Computed values

α-cristobalite SiO₂(101) with a single-silanol density of 4.9 nm⁻², reaction Y-O-H* + ZrCl4 → Y-O-ZrCl3* + HCl (next cycle's ligand exchange; following O-H* + YCp3 → O-Y(C5H5)2* + CpH and then O-Y(C5H5)2* + H2O → O-Y(C5H5)(OH)* + CpH and then O-Y(C5H5)(OH)* + H2O → O-Y(OH)2* + CpH; the grafted Y is bonded to three O and one OH of the surface), 1.63 nm² supercell
functional: r2SCAN+rVV10
remark: not checked against measurements; a surface group had already gained or lost an atom, unlike in the equation; includes a rearrangement of the surface; the starting fragment isn't quite the equation's
adsorption energy prior to reaction (negative values indicate binding): -2.55 eV